Task: estimate the optB88-vdW//r2SCAN+rVV10 result for the reaction Ru(EtCp)2 → C14H17Ru* + H* (by C-H scission; Ru(EtCp)2 = bis(ethylcyclopentadienyl)ruthenium) at a full inhibitor layer of 1,2-ethanedithiol (bound by ethanedithiol → C2H5S2* + ½ H2; 6.1 per nm²) on clean Cu(111) (slab cell with a surface area of 1.48 nm²) (remark: not checked against measurements; a surface atom is drawn up, over an unknown barrier; from a constrained structure, not a true saddle).
Answer: energy of the transition state with respect to the separated reactants 1.86 eV, Ea from the adsorbed state 2.74 eV and change in transition-state energy due to the inhibitor (inhibited − uninhibited, most favorable site on each) 1.69 eV

Q: What does transition-state theory on rev-vdW-DF2//r2SCAN+rVV10 give for H2O adsorbed on a full inhibitor layer of butyltrihydroxysilane (bound by Si(nBu)(OH)3 + OH* → SiC4H11O3* + H2O; 4.2 per nm²) on amorphous HfO2 with 6.7 OH per nm² (1.19 nm² cell) (remark: r2SCAN+rVV10 missed its lab check on layers' densities and losses; one patch of a glass that a learned potential made; the reference surface relaxed to a lower form)?
A: The Arrhenius activation energy for molecular desorption (250 °C) is 0.69 eV, the log10 of the first-order rate constant for molecular desorption in s⁻¹ at 150 °C is 8.1, the log10 of the first-order rate constant for molecular desorption in s⁻¹ at 250 °C is 9.7, the log10 of the first-order rate constant for molecular desorption in s⁻¹ at 350 °C is 10.8 and the log10 of the first-order rate constant for molecular desorption in s⁻¹ at 450 °C is 11.5.

Q: What does r2SCAN+rVV10 give for HfCl4 adsorbed on a full inhibitor layer of pyridine (bound by pyridine → C5H4N* + ½ H2; 4.2 per nm²), less one molecule per cell, on clean Pt(111) (slab cell with a surface area of 1.67 nm²) (remark: not checked against measurements; it binds more strongly between the inhibitors)?
A: The molecular adsorption energy (negative if bound) is -0.92 eV.

Task: estimate the transition-state theory on optB88-vdW//r2SCAN+rVV10 result for the reaction RuO4 → RuO3* + O* at a full inhibitor layer of butyltrihydroxysilane (bound by Si(nBu)(OH)3 → SiC4H11O3* + ½ H2; 5.6 per nm²) on clean TiN(100) (supercell area 1.78 nm², p_gas = 10 Pa) (remark: not checked against measurements; from a constrained structure, not a true saddle; with estimated vibrations).
Answer: log10 of the surface reaction rate constant relative to the adsorbed state, k in s⁻¹, T = 250 °C -24.4

Q: What does RPBE//r2SCAN+rVV10 give for the reaction C5H7N2* + H2 → IMe + H* at a full inhibitor layer of 1,3-dimethylimidazol-2-ylidene (bound by IMe → C5H7N2* + ½ H2; 3.8 per nm²) on clean Ru(0001) (slab cell with a surface area of 1.57 nm²) (remark: r2SCAN+rVV10 missed its lab check on layers' densities and losses; a barrierless path may exist; the saddle may be that of another motion)?
A: The Ea from the adsorbed state is 0.89 eV, the energy of the transition state with respect to the separated reactants is 0.90 eV and the largest on-path barrier, referenced to a local minimum along the path is 0.48 eV.

Q: What does r2SCAN+rVV10 give for the reaction AlEt3 → C6H14Al* + H* (by C-H scission; AlEt3 = triethylaluminium) at a full inhibitor layer of aniline (bound by aniline → C6H6N* + ½ H2; 2.7 per nm²) on clean W(110) (slab cell with a surface area of 1.48 nm²) (remark: an unconfirmed saddle; the inhibitors move aside, over an unknown barrier)?
A: The Bader charge of the reacting W atom at the transition state is 0.26 e, the Bader charge of the reacting C atom at the transition state is -0.62 e and the Bader charge of the reacting H atom at the transition state is -0.25 e.

Q: What does transition-state theory on r2SCAN+rVV10 give for the reaction O-H* + Ru(EtCp)2 → O-Ru(EtCp)* + EtCpH (Ru(EtCp)2 = bis(ethylcyclopentadienyl)ruthenium) at a full inhibitor layer of 2,2,6,6-tetramethyl-3,5-heptanedione (enol) (bound by Hthd + OH* → C11H19O2* + H2O; 1.4 per nm²), less one molecule per cell, on a-SiO2 with an OH site density of 4.1 sites/nm² (supercell area 1.45 nm², p_gas = 10 Pa) (remark: not checked against measurements; one patch of a glass that a learned potential made; the slab has a lower form; with estimated vibrations)?
A: The log10 of the desorption rate constant of the gaseous product in s⁻¹ at 250 °C is -1.6.

Q: What does transition-state theory on r2SCAN+rVV10 give for HfCl4 adsorbed on a full inhibitor layer of bis(dimethylamino)dimethylsilane (bound by SiMe2(NMe2)2 + H* → SiC4H12N* + C2H7N; 2.0 per nm²) on a-MoO3 with 4.1 OH/nm² (Mo native oxide model) (slab cell with a surface area of 1.46 nm²) (remark: not checked against measurements; one patch of a glass that a learned potential made; with estimated vibrations)?
A: The Arrhenius activation energy for molecular desorption (250 °C) is 1.14 eV, the log10(A_des / s⁻¹) for molecular desorption at 250 °C is 17.8, the log10 of the first-order rate constant for molecular desorption in s⁻¹ at 150 °C is 4.1, the log10 of the first-order rate constant for molecular desorption in s⁻¹ at 250 °C is 6.8 and the log10 of the first-order rate constant for molecular desorption in s⁻¹ at 350 °C is 8.5.

Q: What does transition-state theory on optB88-vdW//r2SCAN+rVV10 give for (cyclopentadienyl)tris(dimethylamido)hafnium adsorbed on a-InGaZnO4 with an OH site density of 6.9 sites/nm² (slab cell with a surface area of 1.16 nm²) (remark: not checked against measurements; one patch of a glass that a learned potential made; the slab has a lower form)?
A: The Arrhenius activation energy for molecular desorption (250 °C) is 2.46 eV, the log10 of the first-order rate constant for molecular desorption in s⁻¹ at 150 °C is -6.5, the log10 of the first-order rate constant for molecular desorption in s⁻¹ at 250 °C is -0.9, the log10 of the first-order rate constant for molecular desorption in s⁻¹ at 350 °C is 2.9 and the log10 of the first-order rate constant for molecular desorption in s⁻¹ at 450 °C is 5.7.

Task: estimate the HSE06-D3(BJ)//r2SCAN+rVV10 result for the reaction Si3H8 → SiH(SiH3)2* + H* (with one of the surface's OH pulled off it and onto the Si in the product's settled form, so that the unit has no bond to the surface) on a-Al2O3 with an OH site density of 7.2 sites/nm² (slab cell with a surface area of 1.11 nm²) (remark: not checked against measurements; a product has no bond to the surface, and might desorb; one patch of a glass that a learned potential made; the slab has a lower form).
Answer: ΔE_rxn (separated reactants → adsorbed products, surface annealed) -0.29 eV

Q: What does transition-state theory on rev-vdW-DF2//r2SCAN+rVV10 give for Si3H8 adsorbed on adsorbate-free Ge(100) with p(2×2) dimer buckling (supercell area 1.28 nm², p_gas = 10 Pa) (remark: this method missed its lab check on desorption)?
A: The log₁₀ of the equilibrium fractional surface coverage of the undissociated molecule at 250 °C, reactions excluded is -8.9.

Task: estimate the RPBE//r2SCAN+rVV10 result for the reaction O-H* + HfCp(OMe)3 → O-Hf(C5H5)(OMe)2* + MeOH (HfCp(OMe)3 = (cyclopentadienyl)trimethoxohafnium) on Ru(0001) surface covered by disordered RuO2 with 3.8 OH/nm² (Ru native-oxide model) (slab cell with a surface area of 1.57 nm²) (remark: not checked against measurements; its electronic state is in doubt; one patch of a glass that a learned potential made; the path is probably at a poor site).
Answer: E(separated products) − E(separated reactants) 0.55 eV and reaction energy including product desorption, relative to the separated reactants, with the surface annealed 0.20 eV